Calculated properties

HSE06 on r²SCAN geometries gives a Ga atom (bonded to 4 O at 1.80 to 1.89 Å) in a-InGaZnO4 (low density, 5.24 g/cc) (defect-free quenched configuration #7) (remark: such values missed their lab check; a learned potential made the glass) a ⁷¹Ga NMR quadrupolar coupling parameter C_Q of 24.5 MHz.